First-principles data

Bi3Pt4SbSe4 in Cm, #8 was studied in PET-MAD-S 1.6 (machine-learned potential), where its alloy formation enthalpy from the Pmn21 parent compounds PtSbSe and PtBiSe equals -0.269 meV atom⁻¹.